First-principles data

| crystal | symmetry | case | functional | remark | result |
|---|---|---|---|---|---|
| cubic Os7Sc4Ge6 | Im-3m, cubic | neutral v_Sc, simulation box of 34 atoms | BEEF-vdW | - | DOS near E_F (about ±0.4 eV) 0.758 states/eV per atom |
| orthorhombic Cu3NiO6 | Cmmm, orthorhombic | Cl_O (4-fold site), 1/18 substitution | HSE | doubtful: it includes the strain energy of another functional's geometry | substitution energy E_sub 0.80 eV |
| monoclinic Ga7Zn5La | C2, monoclinic | neutral La_Ga (next to 7 Ga, 1 La and 6 Zn), simulation box of 26 atoms | r²SCAN | - | average outward breathing displacement of the defect's nearest neighbours 0.139 Å; largest host-atom relaxation distance 0.814 Å |
| monoclinic Sc4PSe2S | P2/m, monoclinic | Te_S, 1/4 substitution | GGA-PBEsol | - | substitution energy E_sub 2.17 eV |